Calculated properties

Calculations on BaSrF4 (P4/mmm) (+2% biaxial strain in the (100) plane) with HSE06 yield a calculated smallest direct gap of 8.460 eV. With PBEsol, we obtain for CuPt-ordered Ga0.5Al0.5As (+2% (0001) biaxial strain) a calculated smallest direct gap of 0.239 eV. With r2SCAN, we obtain for PbSiO4 (I-4m2) a calculated smallest direct gap of 1.222 eV. With PBE+D3, we obtain for InGaAlP3 (Cm) a calculated smallest direct gap of 1.700 eV.